Simulation summary

| Formula | Case | Theory | Remark | Result |
|---|---|---|---|---|
| a free-standing (100) film of 6 cation layers cut from non-polar orthorhombic (Pbcn) ZrO2 | indexed on a 5.0 × 5.6 × 5.2 Å cell, with 1 HF taken up on each face per 29 Å² cell | r2SCAN+rVV10 | not checked against measurements; the Pbcn crystal isn't quite a minimum | cation interlayer distance d_1,2, counted from the surface and averaged over the two sides of the slab 2.335 Å; cation interlayer distance d_2,3, counted from the surface and averaged over the two sides of the slab 2.603 Å; cation interlayer distance d_3,4, counted from the surface and averaged over the two sides of the slab 2.369 Å |
| unsupported (001) nanosheet comprising 2 cationic layers of orthorhombic Pca21-HfO₂ | polar axis along c, 2 H₂O adsorbed on each surface per 26 Å² cell | r2SCAN+rVV10 | not checked against measurements; it may have no barrier to the lower form; only metastable | interplanar spacing of cation planes 1 and 2, indexed from the surface the polarization points toward 2.598 Å |
| free-standing (100) slab of tetragonal (P42/nmc) Hf₀.₅Zr₀.₅O₂ with 8 cation layers | top and bottom each with 1 extra O as peroxide per 37 Å² cell, alternating atomic layers of Hf and Zr, (hkl) in the 3.6 × 3.6 × 5.2 Å setting | r2SCAN+rVV10 | not checked against measurements; it may have no barrier to the lower form; only metastable | d_1,2 (cation layers numbered from the higher-E_vac surface) 1.460 Å; d_2,3 (cation layers numbered from the higher-E_vac surface) 1.981 Å; d_3,4 (cation layers numbered from the higher-E_vac surface) 1.720 Å; d_4,5 (cation layers numbered from the higher-E_vac surface) 1.853 Å; d_5,6 (cation layers numbered from the higher-E_vac surface) 1.716 Å; d_6,7 (cation layers numbered from the higher-E_vac surface) 1.993 Å |